First-principles data

Rh₂CrGe [#139]
functional: r2SCAN
occupation n_4d per Rh atom: 8.4
centroid of the occupied Rh 4d PDOS (E_F = 0): -3.11 eV
occupation n_3d per Cr atom: 4.9
centroid of the occupied Cr 3d PDOS (E_F = 0): -2.30 eV
occupation n_4s per Ge atom: 1.4
centroid of the occupied Ge 4s PDOS (E_F = 0): -9.79 eV

C₇H₅N₃O₆ [#2]
functional: HSE06
calculated smallest valence-to-conduction band separation at the same k-point: 3.90 eV
calculated band gap including spin-orbit coupling: 3.86 eV

Y₄PdAg₂Al [#166]
functional: r2SCAN
ε_2 at 3 eV excluding the intraband (Drude) term: 9.3
ε_2 at 5 eV excluding the intraband (Drude) term: 6.6

Rb₃Cu₂F₆ [#139]
functional: r2SCAN+U
volume per atom: 16.8 Å³ per atom